First-principles data

At the ωB97X-D3(BJ) level, the gas-phase conversion of the N,N'-dimethylacetamidinate complex Rh(Me-amd)(CO)₂ to RhH(Me-amd)(GeH₃)(CO)₂ by oxidative addition of GeH₄ (Me-amd: N,N'-dimethylacetamidinate) shows a Ge-H distance (broken bond, in the product) of 2.66 Å, a Ge-H Mayer bond order (broken bond, in the product) of 0.05, a Rh-Ge distance (new bond in the product) of 2.41 Å, a Rh-Ge Mayer bond order (new bond in the product) of 0.80, a Rh-H distance (new bond in the product) of 1.56 Å and a Rh-H Mayer bond order (new bond in the product) of 0.85.